SevenNet-l3i5 (machine-learned potential) run on GaAl3O6 (R3), neutral O vacancy (site 1 of 2), 40-atom cell, from the pure elements finished: defect formation enthalpy ΔHf = 5.8 eV
DFT (LDA) run on HfSSe (P3m1, #156), two-dimensional crystal, 3 layers finished: hole effective mass (harmonic mean over directions) = 0.192 m₀